DFT results

| Compound | Symmetry | System | Method | Remark | Result |
|---|---|---|---|---|---|
| indium(III) phosphide (InP) | - | native P interstitial, charge 0, Cs symmetry, local vibrational mode: the highest of 3 found about its light atoms, mainly a stretch of P-P | RPBE at r²SCAN's lattice | - | harmonic wavenumber (64-site cell, one k-point) 487 cm-1 |
| 2H-tungsten diselenide | - | Se vacancy defect paired with a P substitutional on Se, 2H polytype, at the measured lattice, charge -1, C1 symmetry, local vibrational mode: the 2nd highest of 3 | PBEsol | - | harmonic wavenumber 338 cm-1 |
| Ge(100)-p(2×2) (clean, buckled dimers) | - | band of the antisymmetric C-H stretch of CH3 bonded to Si (6 modes per cell) at the reacting site after the step SiMe3(NMe2) → SiMe3* + NMe2*, 1.3 nm² surface cell | r²SCAN+rVV10 | the product may have lower forms | harmonic wavenumber (intensity-weighted mean) 3088 cm-1; anharmonic wavenumber (Morse estimate) 2959 cm-1; harmonic wavenumber with D in place of H 2284 cm-1 |
| amorphous SiO2 surface with 4.1 OH groups per nm² | - | band of the umbrella of CH3 bonded to C (mixed with the wag of CH2 bonded to C and N; one mode per cell) at the reacting site after the step O-H* + (O)2Hf(NEtMe)2* → (O)3Hf(NEtMe)* + HNEtMe (earlier: Hf(NEtMe)4 binds at O-H and loses NEtMe as HNEtMe, then the grafted group loses NEtMe as HNEtMe to another O-H), 1.5 nm² surface cell | r²SCAN+rVV10 | such values missed their lab check in r2SCAN+rVV10; one small patch, and a learned potential made the glass; the product may have lower forms | harmonic wavenumber 1390 cm-1 |
| 4H-silicon carbide | - | antisite C on the Si sublattice paired with a B substitutional on Si, 4H polytype, charge 0, C1 symmetry, local vibrational mode: the highest of 5 found about its light atoms, mostly of atoms other than the defect's C and B, in a phonon gap | RPBE at r²SCAN's lattice | its lab check passed, but had no case like this; further local modes may be missing | harmonic wavenumber 715 cm-1 |
| pristine Mo(110) | - | band of the up-and-down vibration of H bonded to three Mo (mixed with the in-plane vibration of H bonded to three Mo; one mode per cell) at the reacting site after the step BH3 → BH2* + H*, 1.1 nm² surface cell | rev-vdW-DF2 | such values missed their lab check in r2SCAN+rVV10; the product may have lower forms | harmonic wavenumber 1152 cm-1 |
| amorphous InGaZnO4 surface with 6.9 OH groups per nm² | - | band of the antisymmetric Mo-O stretch of O bonded to Mo (one mode per cell) at the reacting site before the step O-MoO2Cl* + H2O → O-MoO2(OH)* + HCl (earlier: MoO2Cl2 binds at O-H and loses Cl as HCl), 1.2 nm² surface cell | rev-vdW-DF2 | such values missed their lab check in r2SCAN+rVV10; one small patch, and a learned potential made the glass | harmonic wavenumber 909 cm-1 |
| baddeleyite-type hafnium dioxide | - | Ta substitutional on Hf paired with a Si substitutional on Hf, charge 0, C1 symmetry, local vibrational mode: the highest of 2, mainly a stretch of O-Si | HSE06 at r²SCAN's lattice | its lab check passed, but had no case like this | harmonic wavenumber 877 cm-1 |
| clean GaN(10-10) | - | band of the rock of CH3 bonded to Si (the 3rd highest in wavenumber of 3 such; one mode per cell) at the reacting site after the step SiMe3(NMe2) → SiMe3* + NMe2*, 1.0 nm² surface cell | rev-vdW-DF2 | the product may have lower forms | harmonic wavenumber 641 cm-1 |
| hydroxylated monoclinic ZrO2(001), with 7.5 bridging OH per nm² | - | gain peak (mostly the O-H stretch of hydrogen-bonded OH bonded to two Zr) in the infrared difference spectrum (after less before, reacting groups only, field normal to the surface, 20 cm-1 line width) of the step O-H* + HfCl4 → O-HfCl3* + HCl, 1.1 nm² cell | r²SCAN+rVV10 | such values missed their lab check in r2SCAN+rVV10; the product may have lower forms | harmonic wavenumber 3262 cm-1 |
| otherwise H-saturated Si(110) surface | - | band of the rock of GeH3 bonded to Ge (2 modes per cell) at the reacting site after the step Ge2H6(g) → GeH3* + GeH3* (at two bonded surface atoms (bare Si and bare Ge)), 1.3 nm² surface cell | r²SCAN+rVV10 | the product may have lower forms | harmonic wavenumber (intensity-weighted mean) 465 cm-1; harmonic wavenumber with D in place of H 339 cm-1 |
| clean β-Si3N4(0001) surface | - | band of the antisymmetric C-H stretch of CH3 bonded to N (the 3rd highest in wavenumber of 3 such; one mode per cell) at the reacting site after the step SiMe3(NMe2) → SiMe3* + NMe2*, 1.5 nm² surface cell | rev-vdW-DF2 | such values missed their lab check in r2SCAN+rVV10; the product may have lower forms | harmonic wavenumber 2942 cm-1 |
| Ru(0001), with a quarter layer of O in hcp hollows (2×2) | - | band of the symmetric Ti-O stretch of O bonded to three Ru and Ti (mixed with the Ru-O stretch of O bonded to three Ru and Ti; one mode per cell) at the reacting site after the step Ti(NMe2)4 → Ti(NMe2)3* + NMe2*, 1.0 nm² cell | rev-vdW-DF2 | such values missed their lab check in r2SCAN+rVV10; the product may have lower forms | harmonic wavenumber 581 cm-1 |
| bixbyite yttrium(III) oxide | - | O vacancy defect paired with a Si substitutional on Y, charge +2, C1 symmetry, local vibrational mode: the 3rd highest of 4, mainly a stretch of O-Si | RPBE at r²SCAN's lattice | its lab check passed, but had no case like this | harmonic wavenumber 745 cm-1 |
| AlN(10-10) with NH2 and H coadsorbed one per site on all first-layer Al and N atoms respectively | - | band of the Al-N stretch of NH bonded to Al and Mo (mixed with the Mo-N stretch of NH bonded to Al and Mo; one mode per cell) at the reacting site after the step N-H* + MoO2Cl2 → N-MoO2Cl* + HCl, 0.9 nm² surface cell | r²SCAN+rVV10 | the product may have lower forms | harmonic wavenumber 813 cm-1 |
| zinc telluride (ZnTe) | - | H at an interstitial site paired with an Al substitutional on Zn, charge 0, C3v symmetry, local vibrational mode: the 3rd highest of 3, 2-fold degenerate | HSE06 at r²SCAN's lattice | - | harmonic wavenumber (64-site cell, one k-point) 320 cm-1 |
| A-lanthanum(III) oxide | - | H at an interstitial site paired with an Y substitutional on La, charge +1, C1 symmetry, local vibrational mode: the 2nd highest of 3, a bend or wag of H across its bond to O | PBEsol at r²SCAN's lattice | - | harmonic wavenumber 1144 cm-1 |
| bare (0001) surface of α-Al2O3 | - | band of the symmetric N-C stretch of CH3 bonded to N (the lower in wavenumber of 2 such; one mode per cell) at the reacting site after the step SiMe2(NMe2)2 → SiMe2(NMe2)* + NMe2*, 1.4 nm² surface cell | rev-vdW-DF2 | such values missed their lab check in r2SCAN+rVV10; other bonds also changed, which the equation doesn't show; the product may have lower forms | harmonic wavenumber 887 cm-1 |
| ordered Hf0.5Zr0.5O2 | Pc, No. 7 | Sr substitutional on Hf paired with a C substitutional on O, polar orthorhombic phase, Hf and Zr in alternate (001) planes, charge -1, at a 3-fold site of O, C1 symmetry, local vibrational mode: the highest of 2, mainly a stretch of O-C | r2SCAN | its lab check passed, but had no case like this | harmonic wavenumber 877 cm-1; harmonic wavenumber (¹³C in place of ¹²C at the defect's C) 858 cm-1; harmonic wavenumber (¹⁸O in place of ¹⁶O at an O 1.47 Å from the defect's C) 858 cm-1 |
| hydroxylated MgO(111), with 13.1 bridging OH per nm² | - | gain peak (mostly the O-H stretch of hydrogen-bonded OH bonded to three Mg) in the infrared difference spectrum (after less before, reacting groups only, field normal to the surface, 20 cm-1 line width) of the step O-H* + HfCl4 → O-HfCl3* + HCl, 0.9 nm² cell | r²SCAN+rVV10 | such values missed their lab check in r2SCAN+rVV10; the product may have lower forms | harmonic wavenumber 3723 cm-1 |
| clean GaAs(110) | - | band of the rock of CH3 bonded to N (mixed with the umbrella of CH3 bonded to Si; the higher in wavenumber of 2 such; one mode per cell) at the reacting site after the step SiMe3(NMe2) → SiMe3* + NMe2*, 1.4 nm² surface cell | r²SCAN+rVV10 | the product may have lower forms | harmonic wavenumber 1265 cm-1 |
| cubic boron nitride | - | H at an interstitial site paired with a N vacancy defect, charge 0, C3v symmetry, local vibrational mode: the only one, mainly a stretch of B-H | r2SCAN | - | harmonic wavenumber 3234 cm-1; harmonic wavenumber (D in place of the defect's H) 2370 cm-1; harmonic wavenumber (¹⁰B in place of ¹¹B at a B 1.10 Å from the defect's H) 3245 cm-1 |
| zinc blende Si0.5Ge0.5 | - | O at an interstitial site paired with a P substitutional on Ge, an ordered alloy, charge +1, Cs symmetry, local vibrational mode: the 3rd highest of 7, mainly a stretch of Si-P | RPBE at r²SCAN's lattice | - | harmonic wavenumber (64-site cell, one k-point) 456 cm-1 |
| zinc(II) oxide (ZnO) | - | Li at an interstitial site paired with a Na substitutional on Zn, charge 0, Cs symmetry, local vibrational mode: the 2nd highest of 2 | r2SCAN | its lab check passed, but had no case like this; the structure may be metastable in r2SCAN; may lie within the host's longitudinal optical band | harmonic wavenumber 602 cm-1; harmonic wavenumber (⁶Li in place of ⁷Li at the defect's Li) 613 cm-1 |